Computed values

r2SCAN+rVV10 on rescaled PBEsol geometries predicts that the [-12-10]-oriented step edge, as found on vicinal surfaces inclined toward (0001), on the (10-11) face of Co [P6<sub>3</sub>/mmc] (one-layer step derived from non-reconstructed vicinal (10-12), 5.5 Å terraces capped by a narrowly spaced plane pair, energetically preferred edge termination at the PBEsol level, its lowest-coordination site being Co with 7 nearest neighbors) (remark: such dipoles came out smaller than the few measured ones) has a step dipole moment per repeat unit (positive when it reduces the work function) of 0.091 D. RPBE on rescaled PBEsol geometries gives the densely packed, square-faceted A step on the (111) facet of Pt [Fm-3m] (no reconstruction, monolayer-high, from the (335) vicinal surface with 8.8 Å wide terraces) (remark: such dipoles came out smaller than the few measured ones) a step dipole moment per repeat unit (positive when it reduces the work function) of 0.087 D.